Calculated properties

ScGa3O6 (space group R-3) by r²SCAN (remark: doubtful: it includes the strain energy of another functional's geometry) → enthalpy of mixing ΔH_mix from the R-3 end members Ga2O3 and Sc2O3 23.68 meV/atom
Sc3GaO6 (space group R3) by r²SCAN (remark: doubtful: it includes the strain energy of another functional's geometry) → enthalpy of mixing ΔH_mix from the R-3 end members Ga2O3 and Sc2O3 15.82 meV/atom
ScGaO3 (space group R-3) by HSEsol (remark: doubtful: it includes the strain energy of another functional's geometry) → enthalpy of mixing ΔH_mix from the R-3 end members Ga2O3 and Sc2O3 -3.702 meV/atom